Formula; Space group; Case; Theory; Remark; Result
alpha-quartz SiO2; -; mercury replacing silicon (HgSi), charge +1, spin 3/2, about C1 symmetry, nucleus: Si with 4 O at 1.59 to 1.69 Å, 3.96 Å from the atom with the most spin; DD-PBE0 on HSE06 geometries; "a lower, rearranged state exists; the ground state is unsure"; site spin magnetisation (Voronoi-cell integration) -0.012 electrons
monoclinic HfO2; -; niobium-fluorine pair (Nb_Hf–F_i), charge +1, spin 1/2, about C1 symmetry, nucleus: Hf with 7 O at 2.06 to 2.22 Å, 2.18 Å from the atom with the most spin; HSE06; -; "site spin magnetisation (Voronoi-cell integration) -0.015 electrons; s contribution to the site's PAW-sphere spin magnetisation -0.001 electrons; local p-channel spin population (PAW-sphere projection) -0.001 electrons; d contribution to the site's PAW-sphere spin magnetisation -0.014 electrons"
diamond cubic Si; -; indium-cobalt pair (In_Si–Co_i), charge 0, spin 1, about C3v symmetry, nucleus: Co with 9 Si at 2.46 to 2.80 Å and 1 In at 2.57 Å, part of the defect and with the most spin; r²SCAN on HSE06 geometries; -; site spin magnetisation (Voronoi-cell integration) 1.631 electrons
4H-SiC; P63mc; P on C's site next to interstitial O, 4H polytype, charge 0, spin 1/2, on the quasi-cubic site of C, about C1 symmetry, nucleus: C with 4 Si at 1.87 to 1.89 Å, 4.44 Å from the atom with the most spin; r²SCAN on HSE06 geometries; "this charge is never the stable one; probably depends on the cell's size; sensitive to the k-mesh"; site spin magnetisation (Voronoi-cell integration) 0.013 electrons
zincblende SiGe; -; selenium replacing silicon (SeSi), an ordered alloy, charge +1, spin 1/2, about Td symmetry, nucleus: Ge with 3 Si at 2.38 to 2.39 Å and 1 Se at 2.60 Å, with the most spin, mean of 4 alike; HSE06; -; "site spin magnetisation (Voronoi-cell integration) 0.126 electrons; s contribution to the site's PAW-sphere spin magnetisation 0.005 electrons; local p-channel spin population (PAW-sphere projection) 0.061 electrons"
cubic Y2O3; Ia-3; germanium-vacancy pair (GeY–VO), charge 0, spin 1/2, on the Y site with 6 O at a mean 2.28 Å, about C1 symmetry, nucleus: Y with 5 O at 2.17 to 2.31 Å, 3.71 Å from the atom with the most spin; DD-PBE0 on HSE06 geometries; this charge is never the stable one; site spin magnetisation (Voronoi-cell integration) 0.089 electrons
zincblende GaAs; F-43m; tungsten in an interstitial position (W_i), charge +2, spin 1, about C3v symmetry, nucleus: Ga with 4 As at 2.40 to 2.55 Å and 1 W at 2.56 Å, 2.56 Å from the atom with the most spin; HSE06; -; "site spin magnetisation (Voronoi-cell integration) 0.003 electrons; s contribution to the site's PAW-sphere spin magnetisation -0.007 electrons; local p-channel spin population (PAW-sphere projection) -0.012 electrons; d contribution to the site's PAW-sphere spin magnetisation 0.004 electrons"
HfZrO4; Pc; aluminum-gallium pair (AlHf–GaHf), polar orthorhombic phase, Hf and Zr in alternate (001) planes, charge -1, spin 1/2, about C1 symmetry, nucleus: Zr with 7 O at 2.02 to 2.31 Å, 2.22 Å from the atom with the most spin; PBEsol on HSE06 geometries; this charge is never the stable one; site spin magnetisation (Voronoi-cell integration) -0.006 electrons
wurtzite GaN; -; manganese-oxygen pair (MnGa–ON), charge +1, spin 2, about Cs symmetry, nucleus: Mn with 3 N at 1.93 to 1.94 Å and 1 O at 2.15 Å, part of the defect and with the most spin; r²SCAN on HSE06 geometries; -; site spin magnetisation (Voronoi-cell integration) 3.773 electrons
hexagonal La2O3; -; nitrogen-silicon pair (NO–SiLa), charge +3, spin 1/2, on the O site with 4 La at a mean 2.39 Å, about C1 symmetry, nucleus: La with 7 O at 2.33 to 2.80 Å and 1 N at 3.01 Å, 3.01 Å from the atom with the most spin; DD-PBE0 on HSE06 geometries; -; site spin magnetisation (Voronoi-cell integration) 0.002 electrons
m-ZrO2; -; chromium replacing zirconium (CrZr), charge +1, spin 1/2, about C1 symmetry, nucleus: Zr with 7 O at 2.03 to 2.30 Å, 3.13 Å from the atom with the most spin; PBEsol on HSE06 geometries; -; site spin magnetisation (Voronoi-cell integration) 0.007 electrons
zinc-blende GaP; F-43m; Cr on Ga's site, charge 0, spin 3/2, about C3v symmetry, nucleus: P with 4 Ga at 2.36 to 2.37 Å, 5.93 Å from the atom with the most spin, mean of 6 alike; PBEsol on HSE06 geometries; -; site spin magnetisation (Voronoi-cell integration) -0.009 electrons
β-Si3N4; -; vanadium replacing silicon, charge -2, spin 3/2, about Cs symmetry, nucleus: V with 4 N at 1.98 to 2.00 Å, part of the defect and with the most spin; HSE06; -; "site spin magnetisation (Voronoi-cell integration) 2.498 electrons; s contribution to the site's PAW-sphere spin magnetisation 0.016 electrons; local p-channel spin population (PAW-sphere projection) 0.032 electrons; d contribution to the site's PAW-sphere spin magnetisation 2.379 electrons"